DFT results

HSE06 run on near-interface Ge_Si with added H in a-SiO2/a-InGaZnO4 (model 2), at a depth of 2.5 Å in amorphous SiO2 from interface 1 (remark: one site in one model) finished: total spin moment in charge state +1 = 0.00 Bohr magnetons
HSE06 run on B adatom on a freestanding 2H-WSe2 monolayer (remark: the same atoms are lower as another defect; the spin is unsure; such sites, shapes and spins missed their lab check) finished: net spin polarization N_↑ − N_↓ in the -1 charge state = 2 Bohr magnetons
HSE06 run on N dangling bond (backed by three Al) with O in place of the N near the interface of Al2O3 on Al0.25Ga0.75N(0001), 1.3 Å deep in Al0.25Ga0.75N, interface 2, N-face (000-1) Al0.25Ga0.75N/Al2O3 (remark: one site in one model) finished: total spin moment in charge state +1 = 1 Bohr magnetons, O–Al bond length, the shortest bond of the O atom, in charge state +1 = 1.829 Å, IAO charge of the O atom, charge state +1 = -0.86 e, maximum Hirshfeld spin moment on a single atom (N), charge state +1 = 0.72 Bohr magnetons
HSE06 run on Si dangling bond backed by two Si and one Ge near the interface of the HfO2/SiO2 stack on Si0.75Ge0.25(001) strained to Si, 0.5 Å beneath interface 1 in Si0.75Ge0.25, upper (001) Si0.75Ge0.25–SiO2 interface (remark: one site in one model) finished: total spin moment in charge state 0 = 1 Bohr magnetons, shortest interatomic distance from the Si atom to a bonded neighbor, Si, charge state 0 = 2.346 Å, IAO charge of the Si atom, charge state 0 = -0.02 e, maximum Hirshfeld spin moment on a single atom (Si), charge state 0 = 0.59 Bohr magnetons
HSE06 run on near-interface O vacancy with both H and F added, for a-Al2O3 on a-InGaZnO4, at a depth of 0.2 Å in amorphous InGaZnO4 from interface 1 (remark: one site in one model) finished: total spin moment in charge state +2 = 0.00 Bohr magnetons
HSE06 run on interstitial Cr inside the layer in free-standing monolayer 2H-MoTe2 (remark: such sites, shapes and spins missed their lab check) finished: net spin polarization N_↑ − N_↓ in the +2 charge state = 0.0 Bohr magnetons, dNN(Cr–Mo), q = +2 = 2.39 Å, q_Bader(Cr), charge state +2 = 0.58 e, dNN(Cr–Mo), q = +1 = 2.41 Å, q_Bader(Cr), charge state +1 = 0.63 e, net spin polarization N_↑ − N_↓ in the 0 charge state = 2 Bohr magnetons
HSE06 run on vacant O site near the interface of SiO2 on 4H-SiC (0001) and (000-1), 0.9 Å from interface 1 on the amorphous SiO2 side, Si-face (0001) 4H-SiC/SiO2 interface, bonded to 2 Si atoms (remark: one site in one model) finished: total spin moment in charge state +1 = 1 Bohr magnetons, shortest Si···Si separation across the vacancy, charge state +1 = 3.26 Å, maximum Hirshfeld spin moment on a single atom (Si), charge state +1 = 0.38 Bohr magnetons
HSE06 run on V_O with added H near the a-HfO2/a-In3GaZn2O8 interface, at a depth of 6.4 Å in amorphous In3GaZn2O8 from interface 1 (remark: one site in one model; the passivant doesn't stay bonded at the defect) finished: total spin moment in charge state +3 = 0.00 Bohr magnetons, H–O bond length, the shortest bond of the H atom, in charge state +3 = 0.997 Å, IAO charge of the H atom, charge state +3 = 0.37 e
rev-vdW-DF2 on r²SCAN+rVV10 geometries run on one O2 molecule on free-standing pristine monolayer 1H-MoS2, at the physisorption minimum finished: net spin magnetisation = 2 Bohr magnetons
HSE06 run on V_O with added N near the a-HfO2/a-In2O3 interface, at a depth of 1.0 Å in amorphous HfO2 from interface 1 (remark: one site in one model) finished: total spin moment in charge state +1 = 0.00 Bohr magnetons, N–O bond length, the shortest bond of the N atom, in charge state +1 = 1.573 Å, IAO charge of the N atom, charge state +1 = -0.64 e
HSE06 run on defect complex of Mg_In and H near the interface of amorphous Al2O3 on amorphous In3GaZn2O8, at a depth of 2.4 Å in amorphous In3GaZn2O8 from interface 1 (remark: one site in one model) finished: total spin moment in charge state +1 = 1 Bohr magnetons, maximum Hirshfeld spin moment on a single atom (O), charge state +1 = 0.68 Bohr magnetons